{"formula": "(101) surface of α-cristobalite SiO₂ with a single-silanol density of 4.9 nm⁻²", "case": "etch step (*O)3SiH + HF(g) + H2O(g) → (*O)2SiHF + *OH + H2O(g) (HF breaking the Si-O back bond, with H2O as the proton's relay), 1.63 nm² surface cell", "xc": "RPBE//r2SCAN+rVV10", "remark": "r2SCAN+rVV10 missed its lab check on barriers", "forward barrier from the adsorbed state [eV]": 1.37, "E(TS) − E(separated reactants) [eV]": 0.59, "reverse barrier from the adsorbed products [eV]": 0.29}
{"formula": "Si(111) with one F bonded to every outermost Si atom", "case": "etch step F2(g) → F (on a further Si) + F (on its neighbour Si and a further Si), with the surface's Si-Si parted (the first reaction of F2 near the Si-Si back bond of (*Si)2SiF2; once the site has reacted with 1 F2), 1.15 nm² surface cell", "xc": "r2SCAN+rVV10", "remark": "this method missed its lab check on barriers; a lower path may exist; an adsorbed atom starts beneath the surface; another bond may react more easily", "activation energy Ea, referenced to the adsorbed state [eV]": 0.17, "energy of the transition state relative to the isolated reactants [eV]": 0.04, "backward reaction barrier [eV]": 5.76, "overall barrier height, max(Ej − Ei) for state j after state i [eV]": 0.17}